Simulation summary

formula  symmetry  theory  remark  magnetic moment [μB/atom]
tetragonal K3 O8 Ta1  I-42m, #121  HSE06 hybrid DFT  -  0.00
Ca4LaTe5  I4/mmm  DFT (PBEsol)  -  0.00
orthorhombic Br1 C1 Dy2 N3  Cmmm, #65  r²SCAN+rVV10  4f moments left out  0.00
Hf5TaC4  C2/m  r2SCAN meta-GGA  -  0.00
alpha-Zn3(PO4)2  C2/c, #15  HSE06 hybrid DFT  -  0.00
triclinic Cu1 Rb1 Te3  P-1, #2  HSE06 hybrid DFT  -  0.00
orthorhombic Ca3 Cr1 N3  Cmcm, #63  r2SCAN meta-GGA  -  0.00
LiHfPd  P4/nmm  r2SCAN meta-GGA  -  0.00